We ran r²SCAN ΔSCF on silicon incorporated on the tin sublattice (SiSn) in rutile SnO2 [P4_2/mnm, #136] (charge 0, atom: Sn with 6 O at 2.04 to 2.11 Å, 3.1 Å from the defect) (remark: such values missed their lab check, which had only other elements) and found that its core-level Sn 3d binding-energy shift (relative to the perfect crystal) is 0.14 eV, its initial-state part of the Sn 3d shift (relative to the perfect crystal) is 0.16 eV and its final-state (screening) part of the Sn 3d shift (relative to the perfect crystal) is -0.02 eV.